Formula & System & Functional & Remark & Harmonic wavenumber [cm^-1] & ω$_{harm}$ (D in place of H) [cm^-1] \\
\hline
α-cristobalite SiO$_2$(101) surface with 4.9 single silanol groups per nm² & band of the O-H stretch of weakly hydrogen-bonded OH bonded to Si (the lower in wavenumber of 2 such; one mode per cell) at the reacting site before the step O-HfCl3* + glycol → O-HfCl2(OCH2CH2OH)* + HCl (earlier: HfCl4 binds at O-H and loses Cl as HCl), 1.6 nm² cell & r2SCAN+rVV10 & such values missed their lab check in r2SCAN+rVV10 & 3706 & 2699 \\